| formula | space group | system | method | DFT-RPBE adsorption energy of OH relative to that of OOH [eV] |
|---|---|---|---|---|
| CuPd5Se8 | No. 12 | slab: large | RPBE | -3.24 |